DFT results

Formula & Symmetry & System & Method & Result \\
\hline
InVSe2 & P-6m2 & (11-20) face, 4.9 Å slab & LDA & work function Φ 4.9 eV \\
La3Pt2CuIn3 & P-62m & (10-10) face, 13.3 Å slab & AM05 & work function Φ 2.2 eV \\
Y2ZnAl & Amm2 & point defect Zn_Al (q = 0), cell size N_atoms = 24 & LDA & density of electronic states g(E) within roughly 0.4 eV on either side of the Fermi level 1.072 states/eV per atom \\
Ti5Si4 & P4_12_12 & point defect Ga_Si (site 2 of 2), substituted fraction x = 1/16 & N12 & density of electronic states g(E) within roughly 0.4 eV on either side of the Fermi level 0.698 states/eV per atom \\